| compound | symmetry | method | mean electron effective mass [m_e] |
|---|---|---|---|
| C₃H₈ClNO₂ | P2₁/c | r²SCAN+rVV10 | 4.90 |